Calculated properties

WC run on monoclinic Ag₆Zn₆Sn [No. 12], V_{Ag}⁰ (site 1 of 3), 26-atom simulation cell finished: DOS near EF (about ±0.4 eV) = 0.298 states/eV per atom
DFT-PBEsol run on rhombohedral SrCa₃MgIn₃ [No. 160] finished: DOS near EF (about ±0.4 eV) = 0.545 states/eV per atom, polycrystalline shear modulus in the Voigt-Reuss-Hill approximation = 20.81 GPa, isotropic Young's modulus in the Voigt–Reuss–Hill (VRH) scheme = 51.83 GPa, largest normal-mode wavenumber at the simulation cell's Brillouin-zone center = 193.9 cm-1, alloy formation enthalpy from the R3̄m parent compounds Sr₄MgIn₃ and Ca₄MgIn₃ = 5.331 meV per atom, ν (Hill average) = 0.245
vdW-DF3-opt1 run on HfZr2TiN4 [P-6m2] finished: DOS near EF (about ±0.4 eV) = 0.297 states/eV per atom
DFT (r2SCAN) run on monoclinic Zr₂WPdSi₄ [No. 6] finished: DOS near EF (about ±0.4 eV) = 0.345 states/eV per atom
DFT-PBEsol run on HfNbV2O8 [Cm] finished: DOS near EF (about ±0.4 eV) = 0.300 states/eV per atom, spin polarization near EF = 97.63 %, largest local magnetic moment (spin contribution) = 1.153 μ_B
DFT (r2SCAN) run on orthorhombic LaPd₂Au [No. 51], Hf_{La}, 1 out of 8 finished: DOS near EF (about ±0.4 eV) = 0.382 states/eV per atom
DFT (r2SCAN) run on TiMnGe [Ima2] (remark: doubtful) finished: DOS near EF (about ±0.4 eV) = 0.416 states/eV per atom, spin polarization near EF = 7.67 %, largest local magnetic moment (spin contribution) = 3.481 μ_B
DFT (r2SCAN) run on trigonal Ta₃TiV₂C₆ [No. 156], Vac_{Ti}⁰, 48-atom simulation cell finished: DOS near EF (about ±0.4 eV) = 0.328 states/eV per atom
r2SCAN+SOC run on orthorhombic LaCuPdSb₂ [No. 67], Si_{Sb} (4-fold site), 1 out of 12 finished: DOS near EF (about ±0.4 eV) = 0.400 states/eV per atom
DFT-PBEsol run on orthorhombic TiNb₆Ga [No. 38], Si_{Ga}, 1 out of 4 finished: DOS near EF (about ±0.4 eV) = 1.017 states/eV per atom
DFT (LDA) run on trigonal Sc₄Ni₆SiGe [No. 164] finished: DOS near EF (about ±0.4 eV) = 0.635 states/eV per atom
hybrid DFT (HSE06) run on anti-ThCr2Si2-type La₂BiO₂, Cl_{O}, 1 out of 10 (remark: doubtful: the average over energy may be far from the value at the Fermi level itself, and can even change the other way) finished: DOS near EF (about ±0.4 eV) = 0.067 states/eV per atom
r2SCAN+rVV10 run on cubic TaRhCu₄ [No. 216], Pt_{Rh}, 1 out of 4 finished: DOS near EF (about ±0.4 eV) = 0.397 states/eV per atom
DFT-PBEsol run on Au3Ag3In2 [P3m1] finished: DOS near EF (about ±0.4 eV) = 0.328 states/eV per atom
DFT (r2SCAN) run on hexagonal Y₅Ge₃ [No. 193], Zr_{Y} (8-fold site), 1 out of 20 finished: DOS near EF (about ±0.4 eV) = 0.574 states/eV per atom
DFT-PBEsol run on monoclinic Co₃NiB₄ [No. 8] finished: DOS near EF (about ±0.4 eV) = 0.434 states/eV per atom, alloy formation enthalpy from the Cmcm parent compounds NiB and CoB = -3.913 meV per atom